Simulation summary

With r²SCAN+rVV10, we obtain for FE Hf₀.₅Zr₀.₅O₂(111) (Pca2_1) between (111)-oriented platinum plates with no voltage across them (6 cation planes thick, ordered alloy, fcc Pt strained to fit the film, abrupt single-domain model, polarization counted from cubic fluorite, with Ta in place of all the outermost cations and 1/2 O added for each outermost cation at its top interface, polarized toward the top interface, at the interface that the polarization points away from) (remark: not checked against measurements; an electrode reconstructed) a d(outermost film cations–first electrode plane) of 3.01 Å, an intralayer buckling of the electrode's 1st layer of 0.17 Å, an areal Bader charge density of the nearer half of the electrode of 0.20 e/nm², a ⟨q_Bader⟩ of the film's outermost O atoms of -1.21 e and a maximum O–cation rumpling at the film's termination (positive for O outward) of 1.07 Å. Calculations on an O atom (bonded to 2 In, 1 Ga and 1 Zn at 1.93 to 2.34 Å) in amorphous In-Ga-Zn oxide (In:Ga:Zn = 3:1:1) (defect-free, quenched sample 7) with HSE06 on r²SCAN geometries (remark: such values missed their lab check; a learned potential made the glass) yield a nuclear quadrupole coupling constant C_Q of ¹⁷O of 2.48 MHz. Calculations on an O atom (bonded to 2 In and 2 Zn; 2.65 Å from the defect) at an O vacancy (charge 0; the missing O was bonded to 2 In and 2 Zn; nearest metals In at 1.5 Å, In at 2.0 Å, Zn at 2.5 Å, Zn at 2.9 Å and Zn at 3.0 Å) in non-crystalline In-Zn oxide of metal composition In:Zn = 1:3 with HSE06 on r²SCAN geometries (remark: such values missed their lab check; a learned potential made the glass; includes a lasting rearrangement of the glass) yield a nuclear quadrupole coupling constant C_Q of ¹⁷O of 2.35 MHz. Calculations on a Ti atom (in C9H21O3Ti; bonded to 3 O, and to N of the surface) of the adsorbed product of the step N-H* + Ti(OiPr)4 → N-Ti(OiPr)3* + iPrOH on NH-terminated TiN(111) (1 ML of NH on the sites of the next N layer) (at a coverage of 1.08/nm²) with r²SCAN ΔSCF on r²SCAN+rVV10 geometries (remark: not checked against measurements; an idealized termination; the product may have lower forms; less sure for a transition metal in a compound) yield a core-level Ti 2p3/2 binding-energy shift (relative to Ti bonded to 4 O in gaseous Ti(OiPr)4, after adding the adsorbate-free surface's work function) of -3.75 eV, an initial-state part of the Ti 2p3/2 shift (relative to Ti bonded to 4 O in gaseous Ti(OiPr)4, after adding the adsorbate-free surface's work function) of -0.63 eV and a final-state (screening) part of the Ti 2p3/2 shift (relative to Ti bonded to 4 O in gaseous Ti(OiPr)4, after adding the adsorbate-free surface's work function) of -3.12 eV. With r2SCAN, we obtain for NbN in Fm-3m (under a constant hydrostatic pressure of 8 GPa, in tension along [111], other stresses relaxed, stress and strain counted from the hydrostatic state) (remark: in r2SCAN the structure is unstable, or nearly so, even before it's strained) a lateral strain in the [1-10] direction at 25% elongation of -7.5 %, a lateral strain in the [1-10] direction at 27.5% elongation of -7.8 %, a lateral strain in the [1-10] direction at 30% elongation of -8.2 %, a lateral strain in the [1-10] direction at 32.5% elongation of -8.5 %, a lateral strain in the [1-10] direction at 35% elongation of -8.7 % and a lateral strain in the [1-10] direction at 37.5% elongation of -8.8 %. Calculations on a Cl atom (bonded to 2 Zr of the surface) of reacted GeCl4 (split into Cl3Ge (on O and Zr) and Cl (on Zr)) on bare monoclinic ZrO2(-111) (coverage 0.75 per nm²) with PBEsol ΔSCF on r²SCAN+rVV10 geometries (remark: its lab check passed, but had no case like this; other products may be lower) yield a Cl 2p3/2 BE (vs. E_vac of the adsorbate-free surface, one-point calibration to experiment) of 203.36 eV. Calculations on a shorted capacitor of tetragonal (P4mm) BaTiO₃ (001) on SrO-ended SrRuO₃(001) and under Pd(001) (17 cation planes thick, ending in TiO2, cubic perovskite SrRuO3 and fcc Pd strained to fit the film, abrupt single-domain model, polarized away from the top interface, at the interface that the polarization points toward) with r²SCAN+rVV10 (remark: not checked against measurements) yield a density of atomic contacts across the interface between film-side Ti and electrode-side O of 6.4 per nm², a length of the shortest contact between titanium in the film and oxygen in the electrode of 1.82 Å, an average Ti(film)–O(electrode) bond length of 1.82 Å, a density of atomic contacts across the interface between film-side O and electrode-side Sr of 25.4 per nm², a length of the shortest contact between oxygen in the film and strontium in the electrode of 2.83 Å and an average O(film)–Sr(electrode) bond length of 2.83 Å. With PBEsol on HSE06 geometries, we obtain for a defect pair of an aluminum-site vacancy and substitutional nitrogen on the oxygen site in theta-Al₂O₃ (charge -1, spin 1/2, on the Al site with 4 O at a mean 1.77 Å and the O site with 3 Al at a mean 1.79 Å, about C1 symmetry, nucleus: Al with 5 O at 1.82 to 1.97 Å and 1 N at 2.02 Å, part of the defect, 2.02 Å from the atom with the most spin) (remark: this charge is never the stable one) a net spin within the atom's Voronoi cell of 0.002 electrons. With rev-vdW-DF2, we obtain for an ordered monolayer of the thiol C6H6S (R-SH → RS* + H*, R = phenyl, H* on a surface anion) on clean RuO₂(110) surface (molecules packed at 2.55 per nm², 1 to a cell) (remark: this kind of calculation missed its lab check; r2SCAN+rVV10's magnetism here may be an artefact; without spin, though the layer may be magnetic) a height of the monolayer's topmost atom above that of the uncoated surface, excluding hydrogen atoms of 3.5 Å. Calculations on a helium interstitial defect in zincblende InP in F-43m (in the lowest-energy configuration along its migration path) with HSE06 (remark: a rival form or path lies close; the same calculation in r2SCAN missed its lab check) yield a principal value of the isotropic elastic dipole tensor, P, for q = 0 (positive = expansive) of 1.7 eV. With rev-vdW-DF2, we obtain for the band of the C-C stretch of CH3 bonded to C (2 modes per cell) at the reacting site after the step ZnEt* → Zn* + Et* (earlier: ZnEt2 dissociates at its bond to Et) on bare Ru(0001) (1.0 nm² cell) (remark: not checked against measurements; the product may have lower forms) an IR intensity per cell with the field normal to the surface of 1.1 km/mol. With r²SCAN ΔSCF on r²SCAN+rVV10 geometries, we obtain for a C atom (bonded to 3 H and O; one of 2 alike) of intact adsorbed SiMe2(OMe)2 on bare Cu(111) (coverage 1.14 per nm²) (remark: its lab check passed, but had no case like this; the hole is probably overscreened in this small cell) a C 1s core-level binding energy (CLBE, Fermi-level reference, aligned to one measured peak) of 286.74 eV. Calculations on yttrium diffusion by exchange with a vacancy in Ta in Im-3m (substituting for Ta, as a complex with a vacant Ta site) with PBEsol on r²SCAN geometries (remark: the same calculation in r2SCAN missed its lab check on differences between solutes; may not be converged with the cell's size) yield an activation energy of diffusion with equilibrium vacancies of 3.24 eV and an activation energy for diffusion with a frozen-in vacancy concentration of -0.04 eV. With PBEsol ΔSCF on HSE06 geometries, we obtain for an N atom (bonded to 1 Ge at 1.92 Å and 3 Ga at 1.96 to 2.02 Å; bonded to the added Ge; 1.5 Å into the GaN from the interface at the Ga face (0001) of GaN) at a Ga dangling bond (backed by three N) with Ge in place of the Ga (charge +1; spin moment 1 μB; 0.9 Å into the GaN from the interface at the Ga face (0001) of GaN) in a stack of Al₂SiO₅ on (0001)-oriented GaN (remark: atoms' shifts narrowly missed their lab check; one small model of the interface) an initial-state N 1s binding energy shift relative to the same atom in the defect-free structure of 1.15 eV and a N 1s chemical shift due to final-state effects, relative to the same atom in the defect-free system of -0.23 eV. With DD-r²SCAN, we obtain for a defect pair of a tellurium substitutional and an indium substitutional in diamond cubic Si (lowest-energy structure taken separately for each charge) a trace of the relaxation volume tensor for q = +1, EF at the VBM of 24.0 Å³, a relaxation volume in charge state +1 with the Fermi level at the conduction band minimum of 21.3 Å³, a rate of change of the formation energy with equibiaxial tensile strain in (001), charge +1, Fermi level at the top of the valence band of -188 meV/%, a strain derivative of the defect formation energy for uniaxial stress along [110] (tensile strain positive), charge state +1, EF at the VBM, minimum over defect orientations of -95 meV/% and a max. dE_f/dε over orientations (uniaxial stress ∥ [110], tensile ε > 0, q = +1, EF = E_VBM) of -81 meV/%. With r²SCAN on r²SCAN+rVV10 geometries, we obtain for a surface Si atom (bonded to 4 Ni and Si, and to Al of the adsorbate; 0.2 Å above the adsorbate-free surface's top heavy atom) beside intact adsorbed AlMeCl2 on NiSi(010) (clean surface, Pnma indexing, b = shortest axis) (at a coverage of 0.89/nm²) (remark: the thin slab distorts; the surface is metastable, as it has a lower form; at best metastable, as a reacted form is lower) an atoms-in-molecules (AIM) charge on Si in the ground state of -0.30 e and a Si Bader charge (core-hole state, incl. hole charge) of -0.94 e. With RPBE, we obtain for a regular Ge-O bond near the GeO₂/Ge(001) interface (1.4 Å into the amorphous GeO2 from interface 1, total charge 0, reaction: among the atoms of Ge-O + H2O, a step that breaks Ge-O and O-H and forms Ge-O and O-H) (remark: one path at one site in one model; not checked against measurements) a reaction energy of 0.46 eV. Calculations on the reaction RuF2* → RuF* + F* on Al/Ru-terminated RuAl(110) with r²SCAN+rVV10//rev-vdW-DF2 (remark: this method puts whole depositions too far uphill; the slab's lower magnetic state isn't used) yield a surface reaction energy ΔE, each adsorbate in its own cell of -0.02 eV. Calculations on ZnSe (space group F-43m) doped with I to 1.4×10²¹ cm⁻³ (6.25% substitution of Se) (neutral dopants arranged periodically, fixed undoped r2SCAN cell, without spin-orbit interaction) with HSE06 on r²SCAN geometries (remark: this method missed its lab check) yield a calculated ΔEg (undoped host, same electron density, jellium background) of -0.135 eV. Calculations on B1-phase Zn₀.₆₇Mg₀.₃₃O with In occupying 4.17% of the cation sites and 2.08% of the cation sites vacant for charge compensation (zero external stress, random alloy modelled by one Zn₂₉Mg₁₆In₂O₄₈ SQS) with r2SCAN (remark: the same calculation in HSE06 missed its lab check) yield a calculated bandgap energy (counting any defect levels) of 2.19 eV. With r2SCAN, we obtain for a Ga atom (bonded to 5 O; to 4 O without the defect; 3.70 Å from the defect) at an O vacancy (charge +2; the missing O was bonded to 2 Ga and 1 Zn; nearest metals Zn at 2.2 Å, Ga at 2.4 Å, Ga at 2.9 Å, Zn at 3.3 Å and Ga at 3.3 Å) in non-crystalline Ga-Zn oxide of metal composition Ga:Zn = 5:1 (remark: not checked against measurements; a learned potential made the glass; includes a lasting rearrangement of the glass; without the cell's charged background, about 0.2 eV higher per unit of positive charge; with the core hole its sign may differ) a Ga 1s XPS binding energy shift (initial-state approximation) referenced to the mean of all Ga sites in the defect-free film of -0.30 eV and a Ga 1s BE shift (initial state only, same atom, defective minus pristine) of 0.03 eV. With HISS, we obtain for Ag on Zn's site next to a vacancy of Zn in wurtzite ZnO in P63mc (net spin 2 μB at charge +1 and 1 μB at charge 0) (remark: the spin is unsure; a lower electronic state was found; such barriers missed their lab check, and real ones can be far lower) a classical hole-capture energy barrier from the crossing of the configuration-coordinate curves, initial charge 0 of 0.01 eV and a ΔEb for h⁺ capture (Marcus), initial charge state 0 of 0.02 eV. With LAK on r²SCAN geometries, we obtain for an O atom (bonded to 3 In; 3.61 Å from the defect) at an O vacancy with one H 2.6 Å away (charge -1; as H on metal; the missing O was bonded to 3 In; the metals nearest to the vacant site are In at 1.6 Å, In at 2.2 Å, In at 2.5 Å, In at 2.8 Å and Ga at 3.0 Å) in non-crystalline In-Ga oxide of metal composition In:Ga = 3:1 (remark: such values missed their lab check; a learned potential made the glass; it may ionize in a larger cell; metals trap two of the electrons, and in HSE06 such forms are almost never as stable as charge +1) a nuclear quadrupole coupling constant C_Q of ¹⁷O of 4.02 MHz. With r²SCAN + T-matrix and Boltzmann transport, we obtain for a carbon interstitial defect in BN in F-43m (q = -1, S = 1/2, n_def = 1 × 10²⁰ cm⁻³, no scattering by free electrons or holes) (remark: this method missed its lab check on dopants that give free carriers; the defect's scattering is probably a little low; leaves out scattering by the defect's spin or reorientation) a ⟨τph-def⁻¹⟩ at 3 THz (IFC perturbation only) of 0.29 ns⁻¹, a ⟨τph-def⁻¹⟩ at 4 THz (IFC perturbation only) of 1.0 ns⁻¹, a ⟨τph-def⁻¹⟩ at 6 THz (IFC perturbation only) of 8.5 ns⁻¹, a ⟨τph-def⁻¹⟩ at 8 THz (IFC perturbation only) of 130 ns⁻¹, a ⟨τph-def⁻¹⟩ at 12 THz (IFC perturbation only) of 110 ns⁻¹ and a ⟨τph-def⁻¹⟩ at 16 THz (IFC perturbation only) of 93 ns⁻¹. With PBEsol on HSE06 geometries, we obtain for a defect pair of substitutional tantalum on the tin site and substitutional aluminum on the tin site in rutile SnO₂ in P4₂/mnm (charge +1, spin 1/2, about Cs symmetry, nucleus: Sn with 6 O at 2.01 to 2.21 Å, 2.21 Å from the atom with the most spin) a net spin within the atom's Voronoi cell of -0.005 electrons. Calculations on Os on Si's site in β-Si3N4 in P63/m (charge +1, spin 1/2, about Cs symmetry, nucleus: N with 2 Si at 1.73 to 1.75 Å and 1 Os at 1.88 Å, 1.88 Å from the atom with the most spin, mean of 2 alike) with HSE06 (remark: the sign means little, as η is near 1) yield an e²Qq/h (¹⁴N) of -1.54 MHz and an EFG asymmetry (Vxx − Vyy)/Vzz of 0.94. Calculations on Sr on Ga's site in β-Ga2O3 in C2/m (charge +1, spin 1, on the Ga site with 6 O at a mean 2.00 Å, about Cs symmetry, nucleus: Ga with 6 O at 1.93 to 2.07 Å, 2.07 Å from the atom with the most spin, mean of 2 alike) with HSE06 (remark: a lower, rearranged state exists) yield a nuclear quadrupole coupling constant (NQCC) of gallium-69 of 15.0 MHz, an EFG asymmetry (Vxx − Vyy)/Vzz of 0.88, a net spin within the atom's Voronoi cell of -0.003 electrons, a local s-channel spin population (PAW-sphere projection) of -0.002 electrons, a p contribution to the site's PAW-sphere spin magnetisation of -0.003 electrons and a d-projected spin magnetization within the atom's PAW sphere of 0.001 electrons. With r²SCAN+rVV10, we obtain for (Sr, Ge) co-doped layered hexagonal GaN with 4.17% Sr and 4.17% Ge on the cation sites, layers held flat (zero external stress, random alloy modelled by one Ga₄₄Sr₂Ge₂N₄₈ SQS) a cell volume divided by the number of cation sites of 22.76 Å³ and a c-to-a ratio of 1.409. Calculations on a surface O atom (bonded to 3 La, and to Al of the adsorbate; 0.7 Å below the adsorbate-free surface's top heavy atom) beside the adsorbed product of the step O-H* + AlEt3 → O-AlEt2* + C2H6 on hydroxylated hexagonal La2O3(0001), with 10.0 OH per nm² (coverage 0.83 per nm²) with r²SCAN ΔSCF on r²SCAN+rVV10 geometries (remark: its lab check passed, but had no case like this; one of several forms of this termination; the surface is metastable, as it has a lower form; the substrate's O line converged slowly; the product may have lower forms) yield an initial-state component of the O 1s binding energy shift with respect to the substrate line of 0.12 eV. With DD-PBE0, we obtain for interstitial H in amorphous In2O3 (in cells of 150 atoms) (remark: a learned potential made the glass; not checked against measurements) a standard deviation across samples of the (+1/-1) charge transition level, using the most stable site for each charge state (hydride only for charge -1) of 0.08 eV. With r2SCAN, we obtain for wurtzite AlN with In on 16.7% of the cation sites and La on 16.7% of the cation sites (stress-free, one quasi-random Al32In8La8N48 cell, uniform polarization reversal through the layered hexagonal structure) (remark: not checked against measurements) a polarization switching barrier of 329.2 meV per formula unit, an energy of the polarization-reversed state with respect to the starting state, for a fixed dopant arrangement of -0.1 meV per formula unit and a Ps = ΔP/2 along the c axis of 116.9 μC/cm2. With transition-state theory on HSE06-D3(BJ)//r²SCAN+rVV10 with a CCSD(T) cluster correction, we obtain for the reaction NH2(g) + H* → NH3(g) (abstraction by a radical) at a surface C atom on diamond(001)-2×1-H (1.01 nm² supercell) (remark: r2SCAN+rVV10 missed its lab check on barriers) a log rate (base 10, s⁻¹ per free site) with the gas at 1 Torr as the initial state, at 700 °C of 2.0, a log rate (base 10, s⁻¹ per free site) with the gas at 1 Torr as the initial state, at 900 °C of 2.4 and a log rate (base 10, s⁻¹ per free site) with the gas at 1 Torr as the initial state, at 1100 °C of 2.7.